Computed values

r²SCAN with HSE06 band edges + a polaron self-interaction correction run on BN [F-43m], point defect Sr(B) (remark: not converged with the cell's size; such peaks were too low in GaN; this method missed its lab check on levels) finished: emission maximum assuming radiative electron capture by a center of charge 0 = 2.82 eV
r²SCAN with HSE06 band edges run on HfSiO4 [I41/amd], point defect Au(Si) (remark: such peaks were too low in GaN) finished: luminescence band maximum for radiative capture of a hole by the defect with charge -2 = 2.70 eV
r²SCAN with HSE06 band edges run on rhombohedral YOF [R-3m], Se on F's site (remark: such peaks were too low in GaN; this method missed its lab check on levels) finished: emission maximum assuming radiative electron capture by a center of charge 0 = 2.97 eV
r²SCAN with HSE06 band edges run on alpha-quartz GeO2, point defect Pt(i) (remark: a lower state may be missing; an unsure finite-size correction; a charge may not be stable; such peaks were too low in GaN) finished: luminescence band maximum for radiative capture of a hole by the defect with charge +1 = 0.98 eV
r²SCAN with HSE06 band edges run on monoclinic HfO2 [P21/c], Fe on Hf's site (remark: such peaks were too low in GaN; this method missed its lab check on levels) finished: luminescence band maximum for radiative capture of a hole by the defect with charge -2 = 2.92 eV
r²SCAN with HSE06 band edges run on Zn4SeS3 [P-43m], Ir on Zn's site, an ordered alloy (remark: such peaks were too low in GaN) finished: emission maximum assuming radiative electron capture by a center of charge +1 = 1.71 eV
r²SCAN with HSE06 band edges run on ordered Ga0.25Al0.75P [P-43m], point defect Fe(Al), ordered phase of the alloy (remark: such peaks were too low in GaN; this method missed its lab check on levels) finished: luminescence band maximum for radiative capture of a hole by the defect with charge -1 = 1.26 eV
r²SCAN+rVV10 with HSE06 band edges run on α-GeSe [Pnma], Pt on Ge's site (remark: such peaks were too low in GaN) finished: emission maximum assuming radiative electron capture by a center of charge -1 = 0.67 eV
r²SCAN with HSE06 band edges + a polaron self-interaction correction run on zircon-type ZrSiO4, point defect Er(Si) (remark: such peaks were too low in GaN; this method missed its lab check on levels) finished: emission maximum assuming radiative electron capture by a center of charge 0 = 3.04 eV
r²SCAN with HSE06 band edges + a polaron self-interaction correction run on MgZnO2 [Pmc21], Li on Mg's site, an ordered alloy (remark: such peaks were too low in GaN; this method missed its lab check on levels) finished: emission maximum assuming radiative electron capture by a center of charge 0 = 1.83 eV
r²SCAN with HSE06 band edges + a polaron self-interaction correction run on Y3Al5O12 garnet, point defect Be(Al), Wyckoff position 24d, coordinated by 4 O at an average distance of 1.77 Å (remark: such peaks were too low in GaN; this method missed its lab check on levels) finished: emission maximum assuming radiative electron capture by a center of charge 0 = 3.24 eV
r²SCAN+rVV10 with HSE06 band edges run on Ge4SeS3 [P-1], Rh on Ge's site, an ordered alloy, on the 2i site with 2 S + 1 Se neighbours at a mean 2.48 Å (remark: a lower state may be missing; such peaks were too low in GaN) finished: emission maximum assuming radiative electron capture by a center of charge 0 = 0.56 eV
r²SCAN with HSE06 band edges run on zinc-blende AlP [F-43m], vanadium substituting for aluminum (remark: such peaks were too low in GaN; this method missed its lab check on levels) finished: emission maximum assuming radiative electron capture by a center of charge +1 = 1.65 eV
r²SCAN+rVV10 with HSE06 band edges run on ZnTe [F-43m], Rh on Zn's site (remark: such peaks were too low in GaN) finished: luminescence band maximum for radiative capture of a hole by the defect with charge -1 = 0.97 eV